The (10-10) surface plane of hexagonal Sc6PtTe2 (space group P-62m, hexagonal) (13.4 Å film) was studied in HSE12, where its density of states within about 0.2 eV of the Fermi energy equals 0.641 states/eV per atom.

Aluminum substituting for boron (AlB) (site 1 of 3) in orthorhombic NbW2MoB4 (space group Amm2, orthorhombic) (1 in 12) was studied in r2SCAN, where its substitutional energy equals 2.92 eV.

Within GW (G0W0@r2SCAN), an atomically thin sheet of rhombohedral PtS2 (space group R-3m, rhombohedral) (3 layers) is found to have a calculated min. direct gap of 2.315 eV.

Within r2SCAN+D3(BJ), indium substituting for tin (InSn) (site 2 of 4) in trigonal Sn4GeS4Se6 (space group P3m1, trigonal) (1 in 12) is found to have a substitutional energy of 0.36 eV.

A neutral selenium vacancy (VSe) (site 4 of 5) in triclinic Ti2Sn2SSe7 (space group P1, triclinic) (36-atom cell) was studied in rVV10, where its density of states within about 0.4 eV of the Fermi energy equals 0.346 states/eV per atom.

The (001) surface plane of orthorhombic WIr2Al8 (space group Immm, orthorhombic) (5.5 Å film) was studied in PBEsol, where its WF equals 4.56 eV.

Within r2SCAN, Fe5Ni6Ga (space group C2/m) is found to have a density of states within about 0.4 eV of the Fermi energy of 0.589 states/eV per atom, a spin polarization around the Fermi energy of -49.89 % and a largest local spin magnetic moment μ_spin of 3.050 μB.

The (11-20) surface plane of rhombohedral ScCrAs2 (space group R-3m, rhombohedral) (3.8 Å film) was studied in HSE06, where its calculated energy gap equals 0.00 eV.

The (101) surface plane of tetragonal Ti3CoPd2 (space group P4/mmm, tetragonal) (10.8 Å film) was studied in r2SCAN (remark: doubtful), where its density of states within about 0.2 eV of the Fermi energy equals 0.786 states/eV per atom, its spin polarization around the Fermi energy equals -0.08 % and its largest local spin magnetic moment μ_spin equals 1.396 μB.

The (110) surface plane of tetragonal BaCuBi (space group I41md, tetragonal) (10.0 Å film) was studied in r2SCAN, where its avg. NN distance r_NN equals 2.867 angstrom, its slab thickness d between the centres of the outermost atoms equals 8.638 angstrom and its shortest interatomic distance d_min equals 2.577 angstrom.

A neutral oxygen vacancy (VO) in a sheet of CuAsO2 (32-atom cell) was studied in HSE06, where its calculated largest gap near E_F equals 2.939 eV and its calculated E_LUMO − E_HOMO equals 2.939 eV.

Within HSE06, Al substituting for Zn in La2ZnPtO6 (space group C2/m) (1 in 4) is found to have a calculated largest gap near E_F of 1.862 eV, a calculated E_LUMO − E_HOMO of 0.018 eV, a total spin magnetic moment of the cell of 1 μB and a largest local spin magnetic moment μ_spin of 0.310 μB.

Within HSE06, the (100) surface plane of triclinic FrGaSSe (space group P-1, triclinic) (16.6 Å film) is found to have a calculated min. direct gap of 3.325 eV.

A neutral hafnium vacancy (VHf) (site 2 of 2) in orthorhombic Hf2WIrO8 (space group Cmm2, orthorhombic) (24-atom cell) was studied in optPBE-vdW, where its density of states within about 0.4 eV of the Fermi energy equals 0.425 states/eV per atom.

Within r2SCAN+D3(BJ), an atomically thin sheet of monoclinic Zr2TaSnSe8 (space group Pm, monoclinic) (2 layers) is found to have a cleaving energy of 0.38 J/m^2.

The (110) surface plane of cubic ZrAgZn2 (space group Fm-3m, cubic) (11.3 Å film) was studied in r2SCAN, where its avg. NN distance r_NN equals 2.755 angstrom, its slab thickness d between the centres of the outermost atoms equals 9.636 angstrom and its shortest interatomic distance d_min equals 2.725 angstrom.